| compound | space group | system | theory | remark | result |
|---|---|---|---|---|---|
| ordered ZrSb0.5As0.25P0.25 | P-3m1, no. 164 | neutral As vacancy, 32-atom cell, from the pure elements | MACE-MPA-0 (machine-learned potential) | - | formation energy 3.5 eV |
| CuAgAl2STe3 | P1, no. 1 | - | MACE-MPA-0 (machine-learned potential) | - | formation energy -0.5 eV/atom |
| HfMoGe | Pnma | (100) surface, 7.0 Å film | DFT-HSE06 | - | N(E) within ~0.2 eV of EF 0.514 states/eV per atom |
| ordered Sr2.5Ca0.5Zn2Ga | P3m1, no. 156 | - | DFT-r2SCAN | - | N(E) within ~0.4 eV of EF 0.608 states/eV per atom; alloy formation enthalpy from the P-3m1 parent compounds Ca3Zn2Ga and Sr3Zn2Ga 7.200 meV per atom |
| CaLa2P(11-20) slab | R-3m, no. 166 | 6.0 Å film | DFT-r2SCAN | - | E_vac − EF 2.7 eV |
| LaV6Sn6(10-11) slab | P6/mmm, no. 191 | 8.4 Å film | DFT-HSE06 | - | calculated bandgap energy 0.0 eV |
| CuGe2P3 | Imm2, no. 44 | - | DFT-r2SCAN | - | formation energy -0.1 eV/atom |
| HfVO4 | I4_1md, no. 109 | - | DFT-PBEsol | - | cell volume per atom 11 A^3/atom |
| WPO4F | C2/c, no. 15 | - | WC | - | N(E) within ~0.4 eV of EF 0.684 states/eV per atom |
| HfSeTe | C2/m, no. 12 | 2D sheet, 1 layer | HSE06+D3(BJ) | - | calculated bandgap energy 0.5 eV |
| RuRhCo | P3m1, no. 156 | Mn-for-Rh substitution, 1 in 9 | DFT-PBEsol | doubtful | net magnetic moment of the simulation cell (spin only) 14.69 μ_B |
| TaW2Mo3C3 | Cm, no. 8 | neutral Mo vacancy (site 2 of 3), 27-atom cell, from the pure elements | DFT-PBEsol | - | formation energy 2.9 eV |